Simulation summary

[r²SCAN ΔSCF] amorphous 3:1:2 indium-gallium-zinc oxide, O atom (neighbours Zn at 1.96 Å (which has 5 O), In at 2.05 Å (5 O), In at 2.07 Å (5 O)), quenched structure 4, no defects (remark: not checked against measurements; a learned potential made the glass): core-level O 1s binding-energy shift (relative to its element's mean in the defect-free film) = -0.79 eV
[HISS] beta-Si3N4 (P63/m), Bi on Si's site, net spin 1 μB at charge -2 and 0 μB at charge -3 (remark: it has rearranged away from the named sites; this method missed its lab check): transition level above valence band (-2/-3) = 5.76 eV, transition level below conduction band (-2/-3) = 0.86 eV
[r²SCAN] Mo at the symmetric [1-210] tilt grain boundary with (20-21) boundary plane in hcp Ru, solute at the Ru site with the most free volume, 1 atom per 0.72 nm² (remark: this method missed its lab check): segregation energy from a substitutional site in bulk Ru (negative if bound) = -0.21 eV
[scalar-relativistic ωB97M-V] nitrogen–cesium neutral-atom pair in isolation, lowest electronic state found, head-on collision, vs. center-of-mass energy (remark: not checked against measurements): distance of closest approach (at 1000 eV) = 0.4603 Å, distance of closest approach (at 3000 eV) = 0.2953 Å
[optB88-vdW//rev-vdW-DF2] elementary step SiFI3* + * → SiI3* + F* on TaSi2(10-12) with Si termination (remark: the same calculation in rev-vdW-DF2 missed its lab check; the path may rise further; only an estimate, as no saddle converged; further bonds break past the saddle): activation barrier from the adsorbed reactant = 0.44 eV, energy of the transition state relative to the gas-phase reactant = -0.34 eV
[r²SCAN+rVV10] amorphous SiCN:H with a hydrogen content of 39 at.% (simulation cell Si36N22C28H54), reaction Si-H + H2O → Si-OH + H2 of one molecule with one Si-H bond, for one typical Si–H bond of length 1.49 Å, with Si bound to 1 H and 3 C and the departing H bound to 1 Si (remark: barely checked against measurements; the glass is a bond-switching model; probably about 0.2 eV too low, to judge by coupled cluster on molecules): transition-state energy (relative to the free gas and the empty glass) = 1.40 eV, activation barrier (from the molecule's lowest state beside the bond) = 1.76 eV
[r²SCAN+rVV10] P42/nmc-phase ZrO2 with 12.5% Gd and 6.25% Ge cation substitution, compensated by vacancies on 3.12% of the O sites, σ = 0, single SQS configuration, Zr26Gd4Ge2O62 (remark: not checked against measurements; the tetragonal cell is distorted, and is tetragonal only on average): Hill bulk modulus = 198 GPa, Hill shear modulus = 64 GPa
[rev-vdW-DF2] reaction Ta(N(CH3)2)2N* → Ta(N(CH3)2)N* + N(CH3)2* on N-terminated ε-TaN(10-11) (remark: this method missed its lab check): activation barrier from the adsorbed reactant = 1.02 eV